{"formula": "amorphous Si3N4 with 4.3 NH2 and 4.3 NH per nm²", "case": "reaction Ru(tmm)(CO)3 → Ru(tmm)(CO)2* + CO (Ru(tmm)(CO)3 = tricarbonyl(trimethylenemethane)ruthenium) at a full inhibitor layer of butylamine (bound by BuNH2 → C4H11N*; 1.7 per nm²), 1.16 nm² cell", "xc": "r²SCAN+rVV10", "remark": "an unconfirmed saddle; one patch of a glass that a learned potential made; the reference layer relaxed to a lower form; the slab has a lower form", "q_Bader of the reacting N atom at the transition state [e]": -1.52, "q_Bader of the reacting Ru atom at the transition state [e]": 0.89, "q_Bader of the reacting C atom at the transition state [e]": 1.10}
{"formula": "otherwise clean AlN(10-10)", "case": "reaction In(CH3)3(g) + NH2* → NH(In(CH3)2)* + CH4(g) (exchange with a surface group; the two bonds swap partners) at a surface Al atom, a neighbouring N bears H, 1.23 nm² cell", "xc": "r²SCAN+rVV10", "remark": "the reference surface relaxed to a lower form; the surface rearranged as it relaxed", "Bader charge of reacting N (TS) [e]": -1.82, "Bader charge of reacting H (TS) [e]": 0.32, "Bader charge of reacting In (TS) [e]": 1.43, "Bader charge of reacting C (TS) [e]": -0.38}
{"formula": "clean (0001) surface of ruthenium", "case": "reaction [C6H17NSi2]H* + Ru(EtCp)2 → [C6H17NSi2]Ru(EtCp)* + EtCpH (Ru(EtCp)2 = bis(ethylcyclopentadienyl)ruthenium) at a full inhibitor layer of hexamethyldisilazane (bound by SiMe3(NHSiMe3) → Si2C6H18N* + ½ H2; 1.9 per nm²), 1.57 nm² cell", "xc": "r²SCAN+rVV10", "q_Bader of the reacting N atom at the transition state [e]": -2.02, "q_Bader of the reacting H atom at the transition state [e]": 0.30, "q_Bader of the reacting Ru atom at the transition state [e]": 0.78, "q_Bader of the reacting C atom at the transition state [e]": -0.15}